## La₂Ni₃Ir [No. 166], (21-31) slab, NSP calculation
r2SCAN meta-GGA results
work function: 2.74 eV

## NaCl-type GdSb, (1 0 0) slab
r2SCAN+rVV10 results
work function: 4.11 eV